Simulation summary

Within r²SCAN-D4/SMD//B3LYP-D4, Si-N bond scission by aqueous H3PO4 in Si(OH)3-NH2 (a model cluster for Si3N4) (1 M etchant, 6 more waters treated explicitly, associative channel) (remark: this method missed its lab check; ωB97M-V's Si-N barriers are far below those from measured etch rates) is found to have a Gibbs energy barrier at 25 °C (largest rise from the reactants or any minimum reached first) of 29.2 kJ/mol and a log10 of the Eyring rate per bond in s⁻¹ (25 °C, 1 mol/L of etchant) of 7.7.